Simulation summary

Compound; Functional; Remark; Thermodynamic threshold energy at 0 K [eV]
the gas-phase dissociative ionization e⁻ + SH(OiPr) → SH + OiPr⁺ (rearranged) + 2 e⁻; CCSD(T)//ωB97X-D3(BJ); not checked against measurements; 8.28